Computed values

Calculations on cubic NaBaHgSb in F$\bar{4}$3m, cubic with GGA-PBEsol yield a lowest zone-center optical phonon frequency (negative if imaginary) of 50.93 cm⁻¹ and an optical anisotropy Δn (n$_e$ − n$_o$) of 0.000.
Calculations on hexagonal Ti$_6$Al$_2$P in P$\bar{6}$2m, hexagonal with PET-OMat-S (machine-learned potential) yield a lowest zone-center optical phonon frequency (negative if imaginary) of 147.2 cm⁻¹.
With PET-OMat-S (machine-learned potential), we obtain for orthorhombic Ti$_2$Tl$_3$ in Fdd2, orthorhombic a lowest zone-center optical phonon frequency (negative if imaginary) of 38.87 cm⁻¹.
With SevenNet-0 (machine-learned potential), we obtain for cubic K$_2$NaUI$_6$ in Fm$\bar{3}$m, cubic a lowest zone-center optical phonon frequency (negative if imaginary) of -35.77 cm⁻¹.